r2SCAN+U predicts that monoclinic MgFe₂Cr₃O₈ (space group Cm) has a gap slope with pressure of -10.4 meV/GPa, a theoretical gap slope with log volume of 1.94 eV, a theoretical least direct gap slope with log volume of 1.69 eV, a log moment slope with log volume of 0.17 and a hydrostatic bulk modulus of 186 GPa.